Computed values

ordered Sc0.5In0.25Al0.25N (space group Cmmm)
functional: LDA
bulk modulus: 219 GPa

Ba1 Ca2 Te3 (space group P-3m1)
functional: GGA-PBEsol
bulk modulus: 37 GPa

Al6 As4 P1 Sb1 (space group Pmm2)
functional: PET-OMAD-S (machine-learned potential)
bulk modulus: 66 GPa

Mo1 Pt1 (space group Pmma)
functional: PET-OMAD-S (machine-learned potential)
bulk modulus: 288 GPa

CsCl-type TiRu
functional: GGA-PBEsol
bulk modulus: 234 GPa

Te4 Zr1 (space group P4/mcc)
functional: GGA-PBEsol
bulk modulus: 31 GPa

Ge1 Pt3 Si2 Ti3 (space group Imm2)
functional: GGA-PBEsol
bulk modulus: 175 GPa

Ga1 Mg1 Pd2 (space group Fm-3m)
functional: LDA
bulk modulus: 153 GPa

In1 Lu2 Mg2 Y1 (space group P3m1)
functional: MACE-MPA-0 (machine-learned potential)
bulk modulus: 51 GPa

Ca2Pt3Zn (space group R-3m)
functional: PET-OMAD-S (machine-learned potential)
bulk modulus: 120 GPa

ScPd4InGa2 (space group P4/mmm)
functional: HSE
bulk modulus: 138 GPa

C2 Si1 W1 (space group R3m)
functional: GGA-PBEsol
bulk modulus: 233 GPa

B2 Ga1 La2 N2 Ni1 (space group P-4m2)
functional: GGA-PBEsol
bulk modulus: 154 GPa

LaCuSn (space group P63mc)
functional: GGA-PBEsol
bulk modulus: 71 GPa

ordered GaP0.25As0.5Sb0.25 (space group Pmm2)
functional: GFN1-xTB (tight binding)
bulk modulus: 59 GPa

Ba2SrMg2Sb4 (space group C2/m)
functional: GGA-PBEsol
bulk modulus: 34 GPa